{"formula": "wz-AlN:Ga,La with 4.17% Ga and 4.17% La as percentages of all cation sites", "case": "no applied stress, one SQS realization with cell contents Al₄₄Ga₂La₂N₄₈, uniformly poled (one domain)", "xc": "r2SCAN+rVV10", "remark": "this method missed its lab check", "piezoelectric strain constant d33 [pm/V]": 5.5, "piezoelectric strain constant d31 [pm/V]": -2.3, "piezoelectric strain constant d15 [pm/V]": -4.0, "d33,f (clamped film, along c) [pm/V]": 4.10}
{"formula": "wurtzite GaN with Be on 4.17% of the cation sites and Ti on 4.17% of the cation sites", "case": "stress-free, one quasi-random Ga44Be2Ti2N48 cell", "xc": "PBEsol", "remark": "not checked against measurements", "static dielectric constant in the c-plane, strain-clamped": 10.52, "ε33^S (static)": 11.84}